Computed values

the gas-phase reaction vtms → SiH(CH3)3 + C2H2, vtms: vinyltrimethylsilane, SiC5H12 by transition-state theory on r2SCAN-D4//PBE0-D3(BJ) with Lindemann falloff (remark: the same calculation in ωB97M-V missed its lab check on main-group rates) → log10 of the rate constant in s⁻¹ at 300 °C in 100 Pa of N2 -19.1
2H-MoS2 [P63/mmc], P on S's site by HSE06 (remark: may be too deep; not checked against measurements) → (0/-) level relative to the valence band maximum 0.13 eV, (0/-) level's depth below the conduction band minimum 1.32 eV
MoO(HCl)(NH)Cl3 on Mo/N-terminated β-Mo2N(001) by rev-vdW-DF2 (remark: some starts fell apart, so it may be short-lived) → Mo–N bond length in the adsorbate 2.02 angstrom, N–H bond length in the adsorbate 1.04 angstrom, Mo–O bond length in the adsorbate 1.92 angstrom
SiH2Br* on Si-terminated TiSi2(021) (C49 phase, cell with a < c < b) by rev-vdW-DF2 → net adsorbate charge (Bader partitioning of the electron density) -0.26 e, work function shift on adsorption at 1 adsorbate per 1.36 nm² -0.06 eV, top harmonic vibrational frequency of the adsorbed species 2169 1/cm
O-O dimer formed by self-trapped holes (peroxide, defect charge +2) in an amorphous oxide with cation ratio In:Ga:Zn = 5:1:3, on atoms within a few Å of an O site at the top of the valence band, originally bonded to Zn at 2.00 Å, In at 2.09 Å, In at 2.14 Å by DD-PBE0 (remark: a learned potential made the glass; not checked against measurements, and a related check on crystals missed; a single hole may be bound too weakly; one site in one model) → U_eff -0.67 eV
H⁺ release from [Fe(NH3)(H2O)5]²⁺ yielding [Fe(NH3)(OH)(H2O)3]⁺ + H2O in water by ωB97M-V/SMD//B3LYP-D4 with no outer waters and a literature proton hydration energy (remark: this method missed its lab check; the method's mean absolute error on like measurements is 4.1 log units) → pK_a at 25 °C 7.4, Δ_rG° at 25 °C 42.2 kJ/mol
gallium on the aluminum site near the interface of a-Al2O3 on a-InGaZnO4, 1.8 Å into the amorphous Al2O3 from interface 1, at a site bonded to 4 O by HSE06 (remark: one site in one model) → total spin magnetization in charge state 0 0.00 Bohr magnetons, shortest bond length of the Ga atom, to O, charge state 0 1.84 angstrom, partial charge of the gallium atom from intrinsic atomic orbitals, charge state 0 1.20 e
a-Si3N4 with 4.3 NH2/nm² and 4.3 NH/nm², reaction CH3O3S* + H2O → MeSO3H + OH* at a full inhibitor layer of methanesulfonic acid (bound by MeSO3H + NH2* → CH3SO3* + NH3; 3.4 per nm²), 1.16 nm² cell, gas at 10 Pa by transition-state theory on r2SCAN+rVV10 (remark: this method missed its lab check on layers' densities and losses; its edge-sharing tetrahedra may be unusually reactive; one patch of a glass that a learned potential made; the slab has a lower form) → decadic logarithm of the rate constant for release of the gaseous product from the surface in s⁻¹ at 250 °C 7.0, log10 of the reactive sticking coefficient at 250 °C -15.1
one Li atom on free-standing 1H-MoS2 single layer with one column of S (upper and lower) substituted by O, where it lands, in a periodic sheet of 81 atoms by r2SCAN+rVV10 (remark: the spin state depends on the k-mesh) → ε_HOMO relative to E_vac on the atom's side -4.14 eV, ε_LUMO relative to E_vac on the atom's side -4.05 eV
calcium disilicide [#166], vacancy-mediated Si self-diffusion jump, 2.43 Å jump with fractional vector -0.33, 0.33, -0.03, from the 6c Si site whose nearest neighbor is Si at 2.43 Å to an equivalent one by PBEsol (remark: not checked against measurements) → migration barrier 0.47 eV
amorphous SiO2 with 4.1 OH per nm², MoO2Cl2 adsorbed on a full inhibitor layer of butyltrihydroxysilane (bound by Si(nBu)(OH)3 + H* → SiC4H11O2* + H2O; 2.8 per nm²), 1.45 nm² cell, gas at 10 Pa by transition-state theory on r2SCAN+rVV10 (remark: not checked against measurements; one patch of a glass that a learned potential made; the slab has a lower form; with estimated vibrations) → base-10 logarithm of the equilibrium fractional coverage of the intact adsorbate at 400 °C, without reactions -6.1
monoclinic (P21/c) HfO2 with Sn on 6.25% of the cation sites and uncompensated vacancies on 1.56% of the O sites, stress-free, one quasi-random Hf30Sn2O63 cell by r2SCAN+rVV10 (remark: not checked against measurements) → mean static dielectric constant at fixed strain 18.5, average high-frequency dielectric constant ε_∞ 4.69, ε_min^S (static, smallest principal value) 14.9, median principal value of the static relative permittivity tensor, constant strain 19.4, highest principal static relative permittivity at constant strain 21.2